First-principles data

Task: estimate the DD-PBE0 on HSE06 geometries result for a complex of substitutional Ti on the Zr site and an O-site vacancy (Ti_{Zr}–V_{O}) in monoclinic ZrO₂ (space group P2₁/c, #14) (charge +1, spin 1/2, on the O site with 3 Zr at a mean 2.09 Å, about C1 symmetry, nucleus: Ti with 6 O at 1.95 to 2.33 Å, part of the defect and with the most spin).
Answer: integrated spin magnetization in the atom's Voronoi volume 0.859 electrons

Task: estimate the DD-PBE0 on HSE06 geometries result for a complex of substitutional Al on the Hf site and a Li interstitial defect (Al_{Hf}–Liᵢ) in m-HfO₂ (charge +1, spin 1/2, about C1 symmetry, nucleus: Hf with 7 O at 2.05 to 2.23 Å, 2.2 Å from the atom with the most spin).
Answer: integrated spin magnetization in the atom's Voronoi volume -0.015 electrons

Task: estimate the r2SCAN on HSE06 geometries result for a complex of substitutional As on the Si site and substitutional Mg on the Si site (As_{Si}–Mg_{Si}) in 4H-SiC (4H polytype, charge 0, spin 1/2, on the quasi-cubic site of Si and the quasi-cubic site of Si, about C1 symmetry, nucleus: C with 3 Si at 1.85 to 1.87 Å and 1 Mg at 2.17 Å, with the most spin).
Answer: integrated spin magnetization in the atom's Voronoi volume 0.518 electrons

Q: What does r2SCAN on HSE06 geometries give for F on O's site next to F on O's site in rutile TiO2 (space group P42/mnm) (charge +1, spin 1/2, about C1 symmetry, nucleus: Ti with 6 O at 1.86 to 2.03 Å, 2.87 Å from the atom with the most spin) (remark: this charge is never the stable one)?
A: The integrated spin magnetization in the atom's Voronoi volume is 0.110 electrons.

Task: estimate the PBEsol on HSE06 geometries result for a Rh interstitial defect (Rhᵢ) in β-Si₃N₄ (charge -2, spin 1/2, about C3h symmetry, nucleus: Si with 4 N at 1.77 to 1.85 Å and 1 Rh at 2.47 Å, 2.47 Å from the atom with the most spin, mean of 3 alike) (remark: this charge is never the stable one).
Answer: integrated spin magnetization in the atom's Voronoi volume 0.046 electrons

Task: estimate the DD-PBE0 on HSE06 geometries result for a complex of substitutional Al on the Sn site and substitutional In on the Sn site (Al_{Sn}–In_{Sn}) in cassiterite (SnO₂) (charge -1, spin 1/2, about Cs symmetry, nucleus: Sn with 6 O at 2.01 to 2.18 Å, 2.18 Å from the atom with the most spin).
Answer: integrated spin magnetization in the atom's Voronoi volume -0.006 electrons

Task: estimate the PBEsol on HSE06 geometries result for a complex of substitutional N on the As site and substitutional O on the As site (N_{As}–O_{As}) in GaAs (charge 0, spin 1/2, about Cs symmetry, nucleus: As with 4 Ga at 2.45 to 2.46 Å, 6.28 Å from the atom with the most spin, mean of 2 alike) (remark: this charge is never the stable one).
Answer: integrated spin magnetization in the atom's Voronoi volume 0.016 electrons

Q: What does DD-PBE0 on HSE06 geometries give for a complex of substitutional B and substitutional Sn (B_{C}–Sn_{C}) in C (space group Fd3̄m, #227) (charge 0, spin 1/2, about C3v symmetry, nucleus: Sn with 6 C at 1.89 to 2.56 Å and 1 B at 1.94 Å, part of the defect, 1.94 Å from the atom with the most spin)?
A: The integrated spin magnetization in the atom's Voronoi volume is 0.156 electrons.